We ran r²SCAN-D4//ωB97X-D3(BJ) (ωB97X-V for some structures) on the gas-phase product complex Mo(N(CH₃)₂)3(SiH₃)·SiH₃N(CH₃)₂ from the silylation Mo(N(CH₃)₂)4 + Si₂H₆ (S = 0) (remark: not checked against measurements) and found that its enthalpy at 298 K relative to the separated reactants is 14.7 kJ/mol.
We ran r²SCAN-D4//ωB97X-D3(BJ) on the gas-phase adduct of W(NH₂)F₅ with NH₃ preceding protonolysis to W(NH₂)₂F₄ and HF (S = 0) (remark: not checked against measurements) and found that its enthalpy at 298 K relative to the separated reactants is -61.5 kJ/mol.
When the reactant complex of the gas-phase oxidative addition Rh(hfac)(CO) + SiH2Cl2 → Rh(SiH2Cl)(hfac)Cl(CO) (singlet; hfac: hexafluoroacetylacetonate) is calculated with PBE0-D3(BJ)//ωB97X-D3(BJ) (remark: not checked against measurements), the enthalpy at 298 K relative to the separated reactants is -92.2 kJ/mol.
We ran PW6B95-D3(BJ)//ωB97X-D3(BJ) on a reaction intermediate (VOCl₃ + BCl₃ → V(BCl₂O)Cl₄, addition, gas phase) (singlet, with both the reactant and the product bonds) (remark: not checked against measurements) and found that its enthalpy at 298 K relative to the separated reactants is 48.3 kJ/mol.